Simulation summary

| Crystal | Space group | Theory | Heat of formation [eV/atom] | expt. |
|---|---|---|---|---|
| SrHfO$_{3}$ | P4/mbm | MACE-MPA-0 (machine-learned potential) | -3.5 | SrHfO3 (monoclinic): formation enthalpy = -3.6972 eV/atom (298 K) |
| Ti$_{3}$C$_{2}$Si MAX phase | - | PBE | -0.9 | - |